Relaxed structures from a DFT study of Os on Sn's site in SnO2 (P42/mnm)

They can include metastable forms and reference structures, such as a clean host or a free molecule. Learned potentials proposed many of the starting structures, and made any amorphous part.

A periodic cell (O80OsSn39, charge +2), relaxed in HSE06:
120
Lattice="9.5091 -4.7546 -6.3757 -4.7546 -9.5091 6.3757 -9.5091 4.7546 -6.3757" pbc="T T T"
O 0.877 -0.875 -11.243
O 1.44 -3.262 -9.576
O -1.451 -1.461 -9.574
O -3.268 1.43 -9.579
Sn 0 0 -9.545
O -3.85 -5.724 -7.953
O -0.931 -3.849 -7.965
O 3.841 -3.835 -7.979
Sn -2.376 -2.381 -7.956
Sn 2.384 -2.373 -7.969
O -3.824 -0.928 -7.972
O 0.922 -0.92 -7.973
O -5.661 0.921 -7.973
O -3.461 -8.214 -6.376
O -1.507 -6.256 -6.376
O 3.302 -6.212 -6.376
Sn -4.766 -4.752 -6.376
Sn 0.005 -4.755 -6.376
Sn 4.743 -4.753 -6.376
O -3.3 -3.314 -6.376
O 1.461 -3.299 -6.376
O 6.213 -3.311 -6.376
O -6.206 -1.462 -6.376
O -1.448 -1.461 -6.376
Sn -4.749 -0.01 -6.376
Sn 0 0 -6.376
O -8.051 1.467 -6.376
O -3.3 1.454 -6.376
O -5.632 -8.635 -4.868
O -0.962 -8.591 -4.799
O 3.848 -8.582 -4.783
Sn -7.153 -7.122 -4.792
Sn 2.377 -7.132 -4.781
O -3.85 -5.724 -4.799
O 0.906 -5.682 -4.783
O 5.716 -5.673 -4.798
O -5.682 -3.85 -4.778
O -0.931 -3.849 -4.786
O 3.841 -3.835 -4.772
Sn -7.132 -2.377 -4.78
Sn -2.376 -2.381 -4.795
Sn 2.384 -2.373 -4.782
O -8.582 -0.905 -4.778
O -3.824 -0.928 -4.78
O 0.923 -0.92 -4.779
O -5.662 0.921 -4.779
Sn -7.111 2.367 -4.792
Sn 7.103 -7.165 -4.733
Sn -2.349 -7.1 -4.733
O -1.487 -10.939 -3.203
Sn -0.011 -9.5 -3.188
Sn 4.742 -9.528 -3.184
O 6.207 -8.078 -3.16
O -3.304 -8.049 -3.198
O 1.448 -8.049 -3.192
O -6.195 -6.248 -3.2
O -1.453 -6.186 -3.161
O 3.306 -6.215 -3.192
Sn -4.767 -4.773 -3.191
Sn 4.765 -4.764 -3.188
Sn -9.52 -4.745 -3.188
Sn 0.012 -4.736 -3.184
O -8.061 -3.295 -3.184
O -3.302 -3.323 -3.215
O 1.44 -3.262 -3.176
O -6.203 -1.46 -3.184
O -1.451 -1.461 -3.178
O -10.962 -1.432 -3.215
Sn -9.497 0.019 -3.191
Sn -4.744 -0.01 -3.188
Sn 0 0 -3.206
O -3.268 1.43 -3.173
Sn 2.356 -11.877 -1.583
O 0.906 -10.43 -1.597
O -5.678 -8.59 -1.597
O -0.931 -8.581 -1.596
O 3.827 -8.605 -1.598
Sn -7.139 -7.136 -1.594
Sn -2.379 -7.128 -1.58
Sn 2.377 -7.132 -1.595
O -8.596 -5.674 -1.603
O -3.824 -5.661 -1.589
O 0.927 -5.659 -1.598
O -10.471 -3.836 -1.577
O -5.661 -3.828 -1.593
O -0.905 -3.785 -1.577
Sn -7.132 -2.377 -1.594
Sn -2.406 -2.41 -1.643
Sn 2.398 -2.387 -1.583
Sn -11.858 -2.345 -1.643
O -8.603 -0.927 -1.593
O -3.793 -0.918 -1.577
O 0.877 -0.875 -1.508
O -1.455 -10.963 0
O 3.296 -10.976 0
Sn -0.006 -9.499 0
O -3.307 -8.048 0
O 1.451 -8.047 0
O -10.968 -6.199 0
O -6.216 -6.21 0
O -1.455 -6.195 0
Sn -9.498 -4.757 0
Sn -4.76 -4.755 0
Sn 0.011 -4.758 0
O -8.057 -3.297 0
O -3.248 -3.253 0
O -1.294 -1.295 0
Os 0 0 0
O 0.906 -10.43 1.597
O -5.678 -8.59 1.597
O -0.931 -8.581 1.596
Sn -7.139 -7.136 1.594
Sn -2.379 -7.128 1.58
O -8.596 -5.674 1.603
O -3.824 -5.661 1.59
O -0.905 -3.785 1.577
O -1.487 -10.939 3.203
O -3.304 -8.049 3.198
O -6.195 -6.248 3.2
O -5.632 -8.635 4.868

A periodic cell (O80OsSn39, charge +1, net moment 3 μB), relaxed in HSE06:
120
Lattice="9.5091 -4.7546 -6.3757 -4.7546 -9.5091 6.3757 -9.5091 4.7546 -6.3757" pbc="T T T"
O 0.889 -0.888 -11.247
O 1.437 -3.274 -9.578
O -1.442 -1.446 -9.574
Sn 0 0 -9.557
O -3.269 1.437 -9.578
O -3.838 -5.688 -7.963
O -0.925 -3.838 -7.969
O 3.835 -3.83 -7.977
Sn -2.373 -2.378 -7.967
Sn 2.375 -2.379 -7.971
O -3.821 -0.922 -7.972
O 0.92 -0.921 -7.975
O -5.661 0.921 -7.973
O -3.36 -8.109 -6.375
O -1.48 -6.233 -6.376
O 3.298 -6.209 -6.376
Sn -0.004 -4.76 -6.376
Sn 4.746 -4.751 -6.376
Sn -4.755 -4.748 -6.376
O -3.296 -3.299 -6.376
O 1.453 -3.301 -6.375
O 6.205 -3.294 -6.375
O -6.208 -1.455 -6.376
O -1.45 -1.456 -6.376
Sn -4.744 -0.006 -6.376
Sn 0 0 -6.376
O -8.047 1.45 -6.375
O -3.293 1.455 -6.375
O -5.644 -8.621 -4.872
O -0.937 -8.592 -4.791
O 3.839 -8.586 -4.781
Sn -7.146 -7.117 -4.791
Sn -2.384 -7.136 -4.777
Sn 2.377 -7.131 -4.781
Sn 7.138 -7.127 -4.776
O -3.838 -5.688 -4.788
O 0.915 -5.676 -4.781
O 5.692 -5.67 -4.791
O -5.676 -3.835 -4.779
O -0.925 -3.838 -4.783
O 3.835 -3.83 -4.774
Sn -7.132 -2.377 -4.781
Sn -2.373 -2.378 -4.784
Sn 2.375 -2.378 -4.78
O -8.589 -0.919 -4.779
O -3.821 -0.922 -4.779
O 0.92 -0.921 -4.776
O -5.661 0.921 -4.778
Sn -7.118 2.363 -4.791
O -1.485 -10.946 -3.202
Sn -0.009 -9.501 -3.19
Sn 4.758 -9.508 -3.186
O -3.313 -8.062 -3.198
O 1.452 -8.053 -3.189
O 6.219 -8.05 -3.186
O -6.191 -6.234 -3.203
O -1.465 -6.213 -3.187
O 3.302 -6.21 -3.189
Sn -4.751 -4.753 -3.19
Sn -0.004 -4.755 -3.186
Sn 4.764 -4.762 -3.19
Sn -9.519 -4.746 -3.185
O -8.057 -3.298 -3.186
O -3.29 -3.295 -3.189
O 1.437 -3.274 -3.173
O -10.974 -1.458 -3.189
O -6.207 -1.456 -3.186
O -1.442 -1.446 -3.178
Sn -9.514 0 -3.19
Sn -4.745 -0.008 -3.185
Sn 0 0 -3.194
O -3.27 1.438 -3.173
Sn 2.363 -11.872 -1.584
O 0.906 -10.429 -1.597
O -5.675 -8.587 -1.6
O -0.934 -8.586 -1.597
O 3.834 -8.589 -1.596
Sn -7.13 -7.13 -1.595
Sn -2.382 -7.13 -1.591
Sn 2.377 -7.132 -1.594
O -8.59 -5.679 -1.601
O -3.83 -5.67 -1.593
O 0.92 -5.674 -1.596
O -10.447 -3.838 -1.584
O -5.671 -3.832 -1.595
O -0.917 -3.82 -1.587
Sn -11.894 -2.381 -1.599
Sn -7.132 -2.377 -1.595
Sn -2.371 -2.373 -1.599
Sn 2.391 -2.391 -1.584
O -8.594 -0.922 -1.595
O -3.817 -0.916 -1.584
O 0.889 -0.888 -1.504
O -1.462 -10.964 0
O 3.292 -10.959 0
Sn -0.011 -9.502 0
O -3.305 -8.052 0
O 1.452 -8.053 0
O -10.96 -6.215 0
O -6.208 -6.208 0
O -1.459 -6.209 0
Sn -9.501 -4.758 0
Sn 0 -4.761 0
Sn -4.751 -4.748 0
O -8.053 -3.3 0
O -3.275 -3.275 0
O -1.395 -1.399 0
Os 0 0 0
O 0.905 -10.429 1.598
O -5.675 -8.587 1.6
O -0.934 -8.586 1.597
Sn -7.13 -7.13 1.596
Sn -2.382 -7.13 1.592
O -8.59 -5.679 1.602
O -3.83 -5.67 1.593
O -0.917 -3.82 1.588
O -1.485 -10.946 3.203
O -3.313 -8.062 3.198
O -6.192 -6.234 3.203
O -5.644 -8.621 4.872

A periodic cell (O80OsSn39, net moment 2 μB), relaxed in HSE06:
120
Lattice="9.5091 -4.7546 -6.3757 -4.7546 -9.5091 6.3757 -9.5091 4.7546 -6.3757" pbc="T T T"
O 0.896 -0.896 -11.185
O 1.441 -3.287 -9.566
O -1.458 -1.456 -9.555
Sn 0 0.001 -9.563
O -3.284 1.448 -9.565
O -3.835 -5.685 -7.966
O -0.933 -3.84 -7.966
O 3.83 -3.833 -7.972
Sn -2.386 -2.376 -7.967
Sn 2.372 -2.379 -7.969
O -3.841 -0.918 -7.965
O 0.92 -0.922 -7.967
O -5.683 0.934 -7.974
O -3.347 -8.103 -6.376
O -1.476 -6.237 -6.376
O 3.3 -6.209 -6.376
Sn -4.759 -4.756 -6.376
Sn -0.011 -4.763 -6.376
Sn 4.753 -4.75 -6.376
O -3.305 -3.301 -6.376
O 1.45 -3.304 -6.376
O 6.207 -3.297 -6.376
O -1.459 -1.456 -6.376
O -6.216 -1.45 -6.376
Sn -4.766 0.015 -6.376
Sn 0 0.001 -6.376
O -8.051 1.453 -6.376
O -3.299 1.462 -6.376
O -5.65 -8.612 -4.809
O -0.928 -8.594 -4.783
O 3.839 -8.584 -4.784
Sn -7.114 -7.149 -4.787
Sn -2.391 -7.149 -4.779
Sn 2.378 -7.131 -4.782
Sn 7.146 -7.114 -4.779
O -3.835 -5.684 -4.785
O 0.916 -5.678 -4.784
O 5.683 -5.668 -4.783
O -5.673 -3.832 -4.779
O -0.933 -3.84 -4.786
O 3.83 -3.833 -4.779
Sn -7.132 -2.377 -4.781
Sn -2.386 -2.376 -4.785
Sn 2.372 -2.379 -4.783
O -8.591 -0.922 -4.779
O -3.841 -0.918 -4.786
O 0.921 -0.922 -4.784
O -5.683 0.934 -4.778
Sn -7.15 2.396 -4.788
O -1.47 -10.956 -3.189
Sn 0.002 -9.514 -3.185
Sn 4.761 -9.509 -3.189
O -3.296 -8.052 -3.179
O 1.457 -8.055 -3.189
O 6.212 -8.05 -3.191
O -6.195 -6.221 -3.191
O -1.457 -6.212 -3.192
O 3.298 -6.208 -3.189
Sn -9.508 -4.759 -3.191
Sn -4.749 -4.754 -3.187
Sn -0.006 -4.753 -3.189
Sn 4.754 -4.749 -3.185
O -8.052 -3.3 -3.186
O -3.297 -3.296 -3.184
O 1.441 -3.287 -3.185
O -10.966 -1.458 -3.184
O -6.211 -1.453 -3.187
O -1.458 -1.456 -3.197
Sn -9.515 0.001 -3.187
Sn -4.756 0.006 -3.191
Sn 0 0 -3.189
O -3.285 1.448 -3.187
Sn 2.395 -11.903 -1.588
O 0.929 -10.442 -1.598
O -5.675 -8.586 -1.591
O -0.913 -8.59 -1.59
O 3.836 -8.586 -1.597
Sn -7.126 -7.129 -1.593
Sn -2.368 -7.131 -1.591
Sn 2.377 -7.131 -1.595
O -8.584 -5.675 -1.596
O -3.821 -5.667 -1.59
O 0.919 -5.676 -1.597
O -10.437 -3.84 -1.593
O -5.671 -3.83 -1.592
O -0.919 -3.824 -1.591
Sn -11.9 -2.394 -1.597
Sn -7.132 -2.377 -1.594
Sn -2.363 -2.359 -1.597
Sn 2.36 -2.359 -1.588
O -8.593 -0.923 -1.592
O -3.826 -0.914 -1.593
O 0.896 -0.896 -1.567
O -1.455 -10.97 0
O 3.297 -10.961 0
Sn 0.012 -9.523 0
O -3.295 -8.052 0
O 1.461 -8.058 0
O -10.961 -6.211 0
O -6.204 -6.204 0
O -1.45 -6.206 0
Sn -9.508 -4.757 0
Sn 0.004 -4.752 0
Sn -4.743 -4.745 0
O -8.054 -3.298 0
O -3.278 -3.271 0
O -1.407 -1.405 0
Os 0 0.001 0
O 0.929 -10.442 1.598
O -5.675 -8.586 1.591
O -0.913 -8.59 1.59
Sn -7.126 -7.129 1.593
Sn -2.369 -7.131 1.591
O -8.584 -5.675 1.596
O -3.821 -5.667 1.59
O -0.919 -3.823 1.591
O -1.47 -10.956 3.189
O -3.296 -8.052 3.179
O -6.195 -6.221 3.19
O -5.65 -8.612 4.809

A periodic cell (O80OsSn39, charge +1, net moment 3 μB), relaxed in DD-r2SCAN (24.3% exact exchange):
120
Lattice="9.4416 -4.7208 -6.343 -4.7208 -9.4416 6.343 -9.4416 4.7208 -6.343" pbc="T T T"
O 0.887 -0.885 -11.184
O 1.425 -3.253 -9.529
O -1.43 -1.435 -9.524
Sn 0 0 -9.507
O -3.248 1.425 -9.529
O -3.808 -5.65 -7.922
O -0.92 -3.809 -7.928
O 3.806 -3.801 -7.936
Sn -2.356 -2.362 -7.926
Sn 2.359 -2.362 -7.93
O -3.793 -0.918 -7.931
O 0.916 -0.917 -7.934
O -5.623 0.917 -7.932
O -3.333 -8.05 -6.343
O -1.465 -6.185 -6.343
O 3.277 -6.163 -6.343
Sn -4.721 -4.715 -6.343
Sn -0.003 -4.727 -6.343
Sn 4.713 -4.718 -6.343
O -3.275 -3.278 -6.343
O 1.442 -3.279 -6.343
O 6.161 -3.275 -6.343
O -6.161 -1.444 -6.343
O -1.437 -1.444 -6.343
Sn -4.711 -0.007 -6.343
Sn 0 0 -6.343
O -7.993 1.44 -6.343
O -3.271 1.442 -6.343
O -5.607 -8.556 -4.841
O -0.932 -8.529 -4.767
O 3.809 -8.525 -4.756
Sn -7.094 -7.068 -4.766
Sn -2.365 -7.083 -4.751
Sn 2.36 -7.081 -4.756
Sn 7.085 -7.079 -4.751
O -3.808 -5.65 -4.763
O 0.912 -5.638 -4.756
O 5.653 -5.633 -4.766
O -5.638 -3.807 -4.755
O -0.92 -3.809 -4.758
Sn -7.081 -2.36 -4.757
Sn -2.356 -2.362 -4.76
Sn 2.359 -2.362 -4.756
O -8.525 -0.914 -4.755
O -3.793 -0.918 -4.754
O 0.916 -0.917 -4.752
O -5.623 0.916 -4.754
Sn -7.068 2.347 -4.766
O 3.806 -3.801 -4.75
O -1.472 -10.867 -3.186
Sn -0.009 -9.434 -3.174
Sn 4.724 -9.442 -3.169
O -3.291 -8.006 -3.181
O 1.44 -7.997 -3.173
O 6.172 -7.996 -3.169
O -6.146 -6.189 -3.186
O -1.451 -6.166 -3.169
O 3.281 -6.165 -3.173
Sn -9.451 -4.713 -3.169
Sn -4.718 -4.721 -3.174
Sn -0.003 -4.721 -3.169
Sn 4.73 -4.728 -3.174
O -8.002 -3.277 -3.17
O -3.27 -3.276 -3.173
O 1.425 -3.253 -3.157
O -10.893 -1.445 -3.173
O -6.161 -1.444 -3.17
O -1.43 -1.436 -3.162
Sn -9.445 0 -3.174
Sn -4.712 -0.008 -3.169
Sn 0 0 -3.179
O -3.248 1.425 -3.157
Sn 2.347 -11.789 -1.576
O 0.902 -10.358 -1.589
O -5.637 -8.525 -1.591
O -0.928 -8.524 -1.588
O 3.804 -8.528 -1.588
Sn -7.08 -7.08 -1.587
Sn -2.365 -7.08 -1.583
Sn 2.36 -7.081 -1.586
O -8.527 -5.641 -1.593
O -3.801 -5.633 -1.585
O 0.917 -5.635 -1.588
O -10.374 -3.808 -1.576
O -5.633 -3.804 -1.587
O -0.912 -3.792 -1.579
Sn -11.806 -2.363 -1.591
Sn -7.081 -2.361 -1.587
Sn -2.356 -2.358 -1.592
Sn 2.374 -2.373 -1.576
O -8.53 -0.917 -1.587
O -3.789 -0.912 -1.576
O 0.887 -0.886 -1.502
O -1.45 -10.884 0
O 3.273 -10.882 0
Sn -0.01 -9.435 0
O -3.284 -7.997 0
O 1.44 -7.998 0
O -10.882 -6.167 0
O -6.162 -6.163 0
O -1.446 -6.163 0
Sn -9.433 -4.724 0
Sn -4.718 -4.715 0
Sn 0.001 -4.727 0
O -7.998 -3.278 0
O -3.255 -3.257 0
O -1.388 -1.392 0
Os 0 0 0
O 0.902 -10.358 1.589
O -5.637 -8.525 1.591
O -0.928 -8.524 1.589
Sn -7.079 -7.08 1.587
Sn -2.365 -7.08 1.583
O -8.527 -5.641 1.593
O -3.801 -5.633 1.585
O -0.912 -3.792 1.58
O -1.473 -10.867 3.186
O -3.29 -8.006 3.182
O -6.146 -6.189 3.186
O -5.607 -8.556 4.841

A periodic cell (O80OsSn39, net moment 2 μB), relaxed in DD-r2SCAN (24.3% exact exchange):
120
Lattice="9.4416 -4.7208 -6.343 -4.7208 -9.4416 6.343 -9.4416 4.7208 -6.343" pbc="T T T"
O 0.894 -0.895 -11.118
O 1.43 -3.267 -9.517
O -1.446 -1.444 -9.505
Sn 0 0 -9.512
O -3.265 1.436 -9.515
O -3.806 -5.646 -7.926
O -0.928 -3.811 -7.925
O 3.801 -3.804 -7.931
Sn -2.368 -2.36 -7.926
Sn 2.355 -2.362 -7.928
O -3.812 -0.914 -7.924
O 0.916 -0.918 -7.925
O -5.645 0.929 -7.932
O -3.32 -8.043 -6.343
O -1.462 -6.189 -6.343
O 3.278 -6.164 -6.343
Sn -4.725 -4.723 -6.343
Sn -0.011 -4.73 -6.343
Sn 4.72 -4.718 -6.343
O -3.283 -3.28 -6.343
O 1.437 -3.283 -6.343
O 6.162 -3.278 -6.343
O -6.17 -1.438 -6.343
O -1.447 -1.444 -6.343
Sn -4.732 0.013 -6.343
Sn 0 0 -6.343
O -7.997 1.442 -6.343
O -3.278 1.449 -6.343
O -5.615 -8.546 -4.775
O -0.923 -8.531 -4.758
O 3.809 -8.522 -4.759
Sn -7.065 -7.098 -4.762
Sn -2.373 -7.097 -4.753
Sn 2.36 -7.081 -4.757
Sn 7.093 -7.065 -4.753
O -3.806 -5.646 -4.76
O 0.912 -5.64 -4.759
O 5.644 -5.631 -4.758
O -5.635 -3.803 -4.754
O -0.928 -3.811 -4.761
O 3.801 -3.804 -4.755
Sn -7.081 -2.36 -4.756
Sn -2.368 -2.36 -4.76
Sn 2.355 -2.362 -4.758
O -8.528 -0.917 -4.754
O -3.812 -0.914 -4.761
O 0.916 -0.918 -4.76
O -5.645 0.929 -4.753
Sn -7.098 2.377 -4.762
O -1.456 -10.878 -3.172
Sn 0.001 -9.446 -3.168
Sn 4.726 -9.442 -3.172
O -3.275 -7.997 -3.162
O 1.444 -8 -3.172
O 6.165 -7.996 -3.174
O -6.151 -6.174 -3.174
O -1.445 -6.166 -3.174
O 3.276 -6.162 -3.172
Sn -9.441 -4.725 -3.174
Sn -4.716 -4.721 -3.17
Sn -0.005 -4.72 -3.172
Sn 4.719 -4.716 -3.168
O -7.998 -3.279 -3.17
O -3.276 -3.275 -3.168
O 1.43 -3.267 -3.169
O -10.886 -1.446 -3.168
O -6.165 -1.441 -3.17
O -1.446 -1.444 -3.18
Sn -9.447 0.001 -3.17
Sn -4.722 0.005 -3.174
Sn 0 0 -3.174
O -3.265 1.436 -3.171
Sn 2.377 -11.819 -1.58
O 0.924 -10.37 -1.589
O -5.637 -8.523 -1.582
O -0.909 -8.527 -1.582
O 3.807 -8.524 -1.588
Sn -7.077 -7.079 -1.585
Sn -2.353 -7.081 -1.583
Sn 2.36 -7.081 -1.586
O -8.522 -5.637 -1.587
O -3.794 -5.63 -1.582
O 0.914 -5.638 -1.588
O -10.365 -3.81 -1.585
O -5.633 -3.801 -1.584
O -0.915 -3.795 -1.583
Sn -11.815 -2.376 -1.589
Sn -7.081 -2.36 -1.585
Sn -2.348 -2.344 -1.589
Sn 2.344 -2.344 -1.58
O -8.53 -0.919 -1.584
O -3.798 -0.91 -1.585
O 0.894 -0.895 -1.567
O -1.443 -10.89 0
O 3.276 -10.883 0
Sn 0.011 -9.455 0
O -3.274 -7.997 0
O 1.449 -8.003 0
O -10.883 -6.164 0
O -6.158 -6.158 0
O -1.438 -6.161 0
Sn -9.441 -4.724 0
Sn -4.71 -4.712 0
Sn 0.004 -4.719 0
O -8 -3.277 0
O -3.259 -3.252 0
O -1.401 -1.399 0
Os 0 0 0
O 0.924 -10.37 1.59
O -5.637 -8.523 1.583
O -0.909 -8.527 1.582
Sn -7.077 -7.079 1.585
Sn -2.353 -7.081 1.583
O -8.522 -5.637 1.588
O -3.794 -5.63 1.582
O -0.915 -3.795 1.583
O -1.456 -10.877 3.172
O -3.275 -7.997 3.163
O -6.151 -6.174 3.174
O -5.615 -8.547 4.776

A periodic cell (O80OsSn39, charge +1, net moment 3 μB), relaxed in r2SCAN:
120
Lattice="9.5192 -4.7596 -6.4013 -4.7596 -9.5192 6.4013 -9.5192 4.7596 -6.4013" pbc="T T T"
O 0.893 -0.892 -11.289
O 1.437 -3.278 -9.616
O -1.443 -1.448 -9.612
Sn 0 0 -9.595
O -3.273 1.436 -9.616
O -3.841 -5.695 -7.995
O -0.927 -3.841 -8.001
O 3.838 -3.833 -8.009
Sn -2.375 -2.381 -7.999
Sn 2.378 -2.381 -8.003
O -3.824 -0.925 -8.004
O 0.923 -0.924 -8.006
O -5.667 0.923 -8.005
O -3.359 -8.114 -6.401
O -1.478 -6.236 -6.401
O 3.303 -6.215 -6.401
Sn -4.76 -4.753 -6.401
Sn -0.003 -4.765 -6.401
Sn 4.751 -4.756 -6.401
O -3.301 -3.304 -6.401
O 1.454 -3.305 -6.401
O 6.21 -3.299 -6.401
O -6.213 -1.456 -6.401
O -1.45 -1.457 -6.401
Sn -4.749 -0.006 -6.401
Sn 0 0 -6.401
O -8.056 1.45 -6.401
O -3.297 1.455 -6.401
O -5.653 -8.627 -4.888
O -0.939 -8.601 -4.811
O 3.841 -8.596 -4.8
Sn -7.153 -7.126 -4.81
Sn -2.384 -7.142 -4.796
Sn 2.38 -7.139 -4.8
Sn 7.144 -7.137 -4.796
O -3.841 -5.695 -4.807
O 0.919 -5.683 -4.8
O 5.698 -5.678 -4.811
O -5.683 -3.838 -4.798
O -0.927 -3.841 -4.801
O 3.838 -3.833 -4.793
Sn -7.139 -2.38 -4.8
Sn -2.375 -2.381 -4.803
Sn 2.378 -2.381 -4.799
O -8.596 -0.921 -4.798
O -3.824 -0.925 -4.798
O 0.923 -0.924 -4.796
O -5.667 0.923 -4.797
Sn -7.126 2.366 -4.81
O -1.486 -10.956 -3.215
Sn -0.009 -9.511 -3.203
Sn 4.763 -9.519 -3.198
O -3.317 -8.071 -3.211
O 1.453 -8.062 -3.202
O 6.224 -8.061 -3.199
O -6.196 -6.241 -3.215
O -1.464 -6.218 -3.199
O 3.307 -6.216 -3.202
Sn -9.528 -4.752 -3.198
Sn -4.756 -4.759 -3.203
Sn -0.004 -4.76 -3.198
Sn 4.769 -4.767 -3.203
O -8.066 -3.303 -3.199
O -3.295 -3.301 -3.202
O 1.437 -3.278 -3.186
O -10.984 -1.459 -3.202
O -6.212 -1.457 -3.199
O -1.443 -1.448 -3.19
Sn -9.523 0 -3.203
Sn -4.75 -0.008 -3.198
Sn 0 0 -3.208
O -3.273 1.437 -3.186
Sn 2.367 -11.886 -1.591
O 0.908 -10.442 -1.604
O -5.682 -8.596 -1.605
O -0.935 -8.595 -1.603
O 3.836 -8.598 -1.603
Sn -7.137 -7.138 -1.602
Sn -2.384 -7.138 -1.598
Sn 2.38 -7.139 -1.601
O -8.598 -5.687 -1.608
O -3.833 -5.678 -1.6
O 0.923 -5.681 -1.603
O -10.458 -3.841 -1.59
O -5.678 -3.836 -1.601
O -0.919 -3.825 -1.594
Sn -11.904 -2.382 -1.605
Sn -7.139 -2.38 -1.601
Sn -2.375 -2.377 -1.605
Sn 2.393 -2.393 -1.591
O -8.601 -0.924 -1.601
O -3.821 -0.918 -1.59
O 0.893 -0.892 -1.513
O -1.462 -10.974 0
O 3.297 -10.97 0
Sn -0.01 -9.513 0
O -3.31 -8.062 0
O 1.453 -8.063 0
O -10.97 -6.22 0
O -6.214 -6.214 0
O -1.459 -6.215 0
Sn -9.51 -4.763 0
Sn -4.757 -4.754 0
Sn 0.001 -4.767 0
O -8.062 -3.304 0
O -3.282 -3.283 0
O -1.401 -1.405 0
Os 0 0 0
O 0.908 -10.443 1.604
O -5.682 -8.596 1.605
O -0.935 -8.595 1.603
Sn -7.137 -7.138 1.602
Sn -2.384 -7.138 1.598
O -8.598 -5.687 1.608
O -3.833 -5.678 1.6
O -0.919 -3.825 1.594
O -1.486 -10.956 3.215
O -3.317 -8.071 3.211
O -6.196 -6.241 3.215
O -5.653 -8.627 4.888

A periodic cell (O80OsSn39, net moment 2 μB), relaxed in r2SCAN:
120
Lattice="9.5192 -4.7596 -6.4013 -4.7596 -9.5192 6.4013 -9.5192 4.7596 -6.4013" pbc="T T T"
O 0.897 -0.898 -11.229
O 1.441 -3.291 -9.604
O -1.46 -1.458 -9.592
Sn 0 0 -9.599
O -3.289 1.447 -9.602
O -3.839 -5.692 -7.998
O -0.935 -3.844 -7.997
O 3.833 -3.836 -8.004
Sn -2.389 -2.38 -7.999
Sn 2.374 -2.382 -8.001
O -3.845 -0.921 -7.997
O 0.923 -0.925 -7.997
O -5.69 0.936 -8.006
O -3.349 -8.11 -6.401
O -1.475 -6.242 -6.401
O 3.305 -6.216 -6.401
Sn -4.764 -4.761 -6.401
Sn -0.011 -4.768 -6.401
Sn 4.758 -4.756 -6.401
O -3.31 -3.307 -6.401
O 1.45 -3.309 -6.401
O 6.212 -3.302 -6.401
O -6.222 -1.451 -6.401
O -1.46 -1.457 -6.401
Sn -4.771 0.014 -6.401
Sn 0 0 -6.401
O -8.061 1.453 -6.401
O -3.305 1.462 -6.401
O -5.657 -8.621 -4.827
O -0.93 -8.603 -4.802
O 3.84 -8.593 -4.802
Sn -7.122 -7.157 -4.806
Sn -2.393 -7.156 -4.797
Sn 2.38 -7.139 -4.801
Sn 7.152 -7.123 -4.797
O -3.839 -5.692 -4.804
O 0.919 -5.685 -4.802
O 5.69 -5.676 -4.802
O -5.681 -3.835 -4.798
O -0.935 -3.844 -4.805
O 3.833 -3.836 -4.798
Sn -7.14 -2.38 -4.8
Sn -2.389 -2.38 -4.804
Sn 2.375 -2.382 -4.802
O -8.598 -0.924 -4.798
O -3.845 -0.921 -4.805
O 0.923 -0.925 -4.805
O -5.691 0.936 -4.797
Sn -7.157 2.397 -4.806
O -1.471 -10.966 -3.201
Sn 0.001 -9.524 -3.197
Sn 4.765 -9.52 -3.202
O -3.3 -8.061 -3.191
O 1.457 -8.065 -3.202
O 6.216 -8.061 -3.204
O -6.201 -6.228 -3.203
O -1.457 -6.218 -3.204
O 3.302 -6.214 -3.202
Sn -9.518 -4.764 -3.203
Sn -4.754 -4.76 -3.199
Sn -0.006 -4.758 -3.202
Sn 4.758 -4.755 -3.197
O -8.062 -3.305 -3.199
O -3.303 -3.301 -3.197
O 1.441 -3.291 -3.198
O -10.976 -1.458 -3.197
O -6.217 -1.454 -3.199
O -1.46 -1.458 -3.21
Sn -9.525 0.001 -3.199
Sn -4.761 0.005 -3.203
Sn 0 0 -3.204
O -3.289 1.447 -3.2
Sn 2.397 -11.916 -1.594
O 0.931 -10.455 -1.604
O -5.683 -8.594 -1.596
O -0.915 -8.598 -1.596
O 3.839 -8.595 -1.603
Sn -7.134 -7.137 -1.599
Sn -2.371 -7.139 -1.597
Sn 2.38 -7.139 -1.601
O -8.593 -5.683 -1.603
O -3.825 -5.675 -1.596
O 0.921 -5.684 -1.603
O -10.449 -3.843 -1.599
O -5.679 -3.834 -1.599
O -0.921 -3.827 -1.597
Sn -11.912 -2.396 -1.604
Sn -7.14 -2.38 -1.6
Sn -2.367 -2.363 -1.604
Sn 2.363 -2.362 -1.594
O -8.6 -0.925 -1.598
O -3.83 -0.916 -1.599
O 0.897 -0.898 -1.573
O -1.455 -10.981 0
O 3.301 -10.972 0
Sn 0.011 -9.533 0
O -3.299 -8.062 0
O 1.462 -8.068 0
O -10.971 -6.216 0
O -6.21 -6.21 0
O -1.45 -6.212 0
Sn -9.518 -4.763 0
Sn -4.748 -4.75 0
Sn 0.004 -4.757 0
O -8.065 -3.303 0
O -3.285 -3.277 0
O -1.411 -1.409 0
Os 0 0 0
O 0.931 -10.455 1.605
O -5.683 -8.594 1.596
O -0.915 -8.598 1.596
Sn -7.134 -7.137 1.6
Sn -2.371 -7.139 1.598
O -8.593 -5.683 1.603
O -3.825 -5.675 1.597
O -0.921 -3.827 1.597
O -1.471 -10.966 3.202
O -3.3 -8.061 3.192
O -6.201 -6.228 3.203
O -5.657 -8.621 4.828
